{"compound": "GaCuPCl", "space_group": "#160", "method": "PBE", "elastic constant C13 [GPa]": 26.49, "elastic constant C33 [GPa]": 93.39, "elastic constant C44 [GPa]": 20.27, "Poisson's ratio (Hill average)": 0.278, "longitudinal speed of sound in a polycrystal [km/s]": 4.828, "transverse speed of sound in a polycrystal [km/s]": 2.675}
{"compound": "SbPbAsO6", "space_group": "P312", "method": "PBE", "elastic constant C13 [GPa]": 53.21, "elastic constant C33 [GPa]": 111.9, "elastic constant C44 [GPa]": 36.41, "Poisson's ratio (Hill average)": 0.300, "longitudinal speed of sound in a polycrystal [km/s]": 5.018, "transverse speed of sound in a polycrystal [km/s]": 2.684}
{"compound": "VWS4", "space_group": "#187", "method": "PBE+D3(BJ)", "elastic constant C13 [GPa]": 10.15, "elastic constant C33 [GPa]": 65.67, "elastic constant C44 [GPa]": 17.68, "largest spin moment on one atom [μB]": 0.621}
{"compound": "InGaS2", "space_group": "P3m1", "method": "PBE+D3(BJ)", "elastic constant C13 [GPa]": 12.08, "elastic constant C33 [GPa]": 38.46, "elastic constant C44 [GPa]": 11.12}
{"compound": "CuAgCl2", "space_group": "#156", "method": "PBE", "elastic constant C13 [GPa]": 33.66, "elastic constant C33 [GPa]": 67.01, "elastic constant C44 [GPa]": 4.70, "Poisson's ratio (Hill average)": 0.419, "longitudinal speed of sound in a polycrystal [km/s]": 3.195, "transverse speed of sound in a polycrystal [km/s]": 1.190}
{"compound": "Li2Ag", "space_group": "R3m", "method": "PBE", "elastic constant C13 [GPa]": 14.86, "elastic constant C33 [GPa]": 53.30, "elastic constant C44 [GPa]": 7.79, "Poisson's ratio (Hill average)": 0.358, "longitudinal speed of sound in a polycrystal [km/s]": 3.386, "transverse speed of sound in a polycrystal [km/s]": 1.594}
{"compound": "Be2CaCS", "space_group": "#156", "method": "PBE", "elastic constant C13 [GPa]": 40.14, "elastic constant C33 [GPa]": 199.6, "elastic constant C44 [GPa]": 60.70}
{"compound": "TiCs2Cl3Br3", "space_group": "#160", "method": "r2SCAN+rVV10", "elastic constant C13 [GPa]": 8.20, "elastic constant C33 [GPa]": 29.59, "elastic constant C44 [GPa]": 7.36}
{"compound": "HfZrN2", "space_group": "P-6m2", "method": "LDA", "elastic constant C13 [GPa]": 148.0, "elastic constant C33 [GPa]": 586.4, "elastic constant C44 [GPa]": 143.0}
{"compound": "LaY", "space_group": "P3m1", "method": "PBE", "elastic constant C13 [GPa]": 14.13, "elastic constant C33 [GPa]": 66.77, "elastic constant C44 [GPa]": 18.81, "Poisson's ratio (Hill average)": 0.240, "longitudinal speed of sound in a polycrystal [km/s]": 3.296, "transverse speed of sound in a polycrystal [km/s]": 1.927}
{"compound": "Ga2InScO6", "space_group": "#146", "method": "PBEsol", "elastic constant C13 [GPa]": 130.2, "elastic constant C33 [GPa]": 276.0, "elastic constant C44 [GPa]": 74.26}
{"compound": "Al2InP2As", "space_group": "#156", "method": "PBEsol", "elastic constant C13 [GPa]": 40.97, "elastic constant C33 [GPa]": 142.9, "elastic constant C44 [GPa]": 33.28}
{"compound": "Sn2CdMgO6", "space_group": "#146", "method": "PBEsol", "elastic constant C13 [GPa]": 84.44, "elastic constant C33 [GPa]": 186.6, "elastic constant C44 [GPa]": 48.89, "Poisson's ratio (Hill average)": 0.315}
{"compound": "Zn3Mg2S3Se2", "space_group": "#160", "method": "PBEsol", "elastic constant C13 [GPa]": 40.41, "elastic constant C33 [GPa]": 117.8, "elastic constant C44 [GPa]": 16.18}
{"compound": "WTiC", "space_group": "#156", "method": "PBE", "elastic constant C13 [GPa]": 124.7, "elastic constant C33 [GPa]": 460.3, "elastic constant C44 [GPa]": 103.9}
{"compound": "WGeSi", "space_group": "#107", "method": "PBEsol", "elastic constant C13 [GPa]": 102.9, "elastic constant C33 [GPa]": 456.2, "elastic constant C44 [GPa]": 177.7}
{"compound": "W4Se5Te3", "space_group": "#156", "method": "optB88-vdW", "elastic constant C13 [GPa]": 11.25, "elastic constant C33 [GPa]": 45.09, "elastic constant C44 [GPa]": 12.50, "Poisson's ratio (Hill average)": 0.226}
{"compound": "Co4Fe", "space_group": "#139", "method": "PBEsol", "elastic constant C13 [GPa]": 183.0, "elastic constant C33 [GPa]": 318.5, "elastic constant C44 [GPa]": 135.8, "largest spin moment on one atom [μB]": 2.431, "Poisson's ratio (Hill average)": 0.305, "longitudinal speed of sound in a polycrystal [km/s]": 6.239}
{"compound": "InGaSeTe", "space_group": "R3m", "method": "PBE+D3", "elastic constant C13 [GPa]": 10.99, "elastic constant C33 [GPa]": 35.12, "elastic constant C44 [GPa]": 9.84, "Poisson's ratio (Hill average)": 0.254}
{"compound": "GaInSe2", "space_group": "#164", "method": "PBE+D3(BJ)", "elastic constant C13 [GPa]": 10.71, "elastic constant C33 [GPa]": 37.49, "elastic constant C44 [GPa]": 8.79, "Poisson's ratio (Hill average)": 0.261}
{"compound": "WZrC", "space_group": "#156", "method": "PBE", "elastic constant C13 [GPa]": 128.1, "elastic constant C33 [GPa]": 409.7, "elastic constant C44 [GPa]": 68.84, "Poisson's ratio (Hill average)": 0.334, "longitudinal speed of sound in a polycrystal [km/s]": 5.470, "transverse speed of sound in a polycrystal [km/s]": 2.729}
{"compound": "Sn2CdNi", "space_group": "#164", "method": "PBEsol", "elastic constant C13 [GPa]": 52.92, "elastic constant C33 [GPa]": 131.5, "elastic constant C44 [GPa]": 39.60, "Poisson's ratio (Hill average)": 0.302, "longitudinal speed of sound in a polycrystal [km/s]": 3.973, "transverse speed of sound in a polycrystal [km/s]": 2.114}
{"compound": "MoWS2Se2", "space_group": "#187", "method": "rev-vdW-DF2", "elastic constant C13 [GPa]": 11.35, "elastic constant C33 [GPa]": 52.09, "elastic constant C44 [GPa]": 17.40, "Poisson's ratio (Hill average)": 0.207}
{"compound": "BiPtHf", "space_group": "#107", "method": "PBE", "elastic constant C13 [GPa]": 59.08, "elastic constant C33 [GPa]": 98.95, "elastic constant C44 [GPa]": 22.25, "Poisson's ratio (Hill average)": 0.339, "longitudinal speed of sound in a polycrystal [km/s]": 2.966, "transverse speed of sound in a polycrystal [km/s]": 1.466}